DFT results

| compound | case | functional | remark | net Bader charge of the tungsten atom in the ground state [e] | q_Bader(W) with the core hole (hole charge included) [e] |
|---|---|---|---|---|---|
| pristine tungsten (110) substrate | surface W atom (bonded to 10 W, and to 2 C of the adsorbate; 0.1 Å above the adsorbate-free surface's top heavy atom) beside intact adsorbed ZrCp(NMe2)3, surface coverage 0.88 nm⁻² | r2SCAN on r2SCAN+rVV10 geometries | partly dissociated, with a bond stretched by over 18% | 0.28 | -0.31 |